DFT results

## NbOFBr$_2$ [C2]
rVV10 results
energy of formation: -2.13 eV/atom

## Pb$_5$SSe$_4$ [I4/mmm]
PBEsol results
energy of formation: -0.54 eV/atom

## Cd$_3$ZnTeS$_3$ [Pmm2]
MACE-MPA-0 (machine-learned potential) results
energy of formation: -0.61 eV/atom

## LaFe2Ga2 [I4/mmm]
WC results
remark: doubtful: it includes the strain energy of another functional's geometry
energy of formation: -0.23 eV/atom

## Ba$_4$O$_3$ [P$\bar{4}$3m]
mBEEF results
energy of formation: -2.38 eV/atom

## Lu$_2$ScF$_9$ [R$\bar{3}$]
PET-MAD-S 1.6 (machine-learned potential) results
energy of formation: -4.31 eV/atom

## Hf$_2$WGa$_3$ [R$\bar{3}$m]
PBEsol results
energy of formation: -0.36 eV/atom

## Mg2ScWS3O3 [P1]
r2SCAN results
energy of formation: -1.99 eV/atom

## HfZrTiSe6 [P312]
r²SCAN+SOC results
remark: doubtful: it includes the strain energy of another functional's geometry
energy of formation: -1.46 eV/atom

## LaIrIn$_2$ [Cmcm]
OFR2 results
energy of formation: -0.67 eV/atom

## CaCd2O3 [P-3m1]
r2SCAN results
energy of formation: -1.94 eV/atom

## dilithium telluride [P4/nmm]
PBEsol results
energy of formation: -0.99 eV/atom
experimental value: Li2Te (Fm-3m): formation enthalpy = -85 kcal/mol, or -1.23 eV/atom (298 K)

## TiZn2Si [P4/mmm]
PET-OMat-S (machine-learned potential) results
energy of formation: -0.32 eV/atom

## TaWRu$_4$Ir$_2$ [C2/m]
PET-MAD-S 1.6 (machine-learned potential) results
energy of formation: -0.28 eV/atom

## Rh$_2$CuGe [Fm$\bar{3}$m]
PBEsol results
energy of formation: -0.40 eV/atom

## BiAs$_3$S$_6$ [P2$_1$/m]
PET-MAD-S 1.6+D3(BJ) (machine-learned potential) results
energy of formation: -0.27 eV/atom

## Pd$_3$CuGa$_2$ [P4/mmm]
LDA results
energy of formation: -0.52 eV/atom

## SrZn2MgGa [I4mm]
HSE06 results
remark: doubtful: it includes the strain energy of another functional's geometry
energy of formation: -0.19 eV/atom

## In3Ga3N2P2As2 [P1]
HSE06 results
energy of formation: -0.16 eV/atom

## CdLuAlSe$_3$Te [P1]
MACE-MPA-0 (machine-learned potential) results
energy of formation: -0.93 eV/atom

## TiVO$_3$ [R3c]
r2SCAN results
remark: not the ground state
energy of formation: -2.97 eV/atom

## CaAgZn2 [R-3m]
PET-OMat-S (machine-learned potential) results
energy of formation: -0.21 eV/atom

## FrRuCl$_4$F$_2$ [P$\bar{1}$]
LDA results
remark: not the ground state; doubtful: it includes the strain energy of another functional's geometry
energy of formation: -1.42 eV/atom

## Ag$_7$Cu [Fmmm]
WC results
energy of formation: 0.05 eV/atom